[DFT-PBEsol] CaIrSn (P4/nmm), +3% biaxial strain in the (001) plane: calculated band gap = 0.0 eV
[GW (G0W0@HSE06)] ordered MgSn0.5Ge0.5O3 (R3): calculated band gap = 6.2 eV
[DFT-r2SCAN] MgScIrPb (F-43m), on the lattice of MgScIrSn: calculated band gap = 0.5 eV
[DD-RSH-CAM] LuKO2 (R-3m): calculated band gap = 3.5 eV
[BEEF-vdW] Lu2RuP (Amm2): calculated band gap = 0.0 eV
[DFT (LDA)] InAl2NP2 (Imm2): calculated band gap = 0.9 eV
[DFT-HSE06] PtRh2Cd (Cmmm): calculated band gap = 0.0 eV
[HSE12s+SOC] PdAg3N (Pm-3m): calculated band gap = 0.0 eV